Simulation summary

unsupported 6-cation-layer ZrO2 (101) slab cleaved from the tetragonal P42/nmc phase, indexed on a 3.6 × 3.6 × 5.2 Å cell, bare, doped with 1 Ti for Zr per 45 Å² cell, dopants in the second cation layer
functional: LDA on r²SCAN+rVV10 geometries
remark: the same calculation in r2SCAN+rVV10 missed its lab check
segregation energy relative to the slab center (negative = favorable): -0.121 eV per Ti

polar o-phase (Pca21) Hf0.5Zr0.5O2 (100) film with 6 layers of metal ions and vacuum on both sides, polar axis c, Hf and Zr in alternate planes, 1×2 cell, bare, doped with 1 Ti for Hf per 51 Å² cell, dopants in the outermost cation layer at the face with the lower vacuum level before doping
functional: r²SCAN+rVV10
remark: this method missed its lab check; the doped film is only metastable with the dopants in the middle
segregation energy relative to the slab center (negative = favorable): -0.663 eV per Ti

polar o-phase (Pca21) HfO2 (001) film with 6 layers of metal ions and vacuum on both sides, polar axis along c, 1×2 supercell (52 Å²) with 2 OH⁻ adsorbed on the positive surface and 2 H⁺ on the negative, 1 Ti substituting for Hf in the positive surface's outermost cation layer
functional: PBEsol on r²SCAN+rVV10 geometries
remark: the same calculation in r2SCAN+rVV10 missed its lab check
segregation energy relative to the slab center (negative = favorable): -0.931 eV per Ti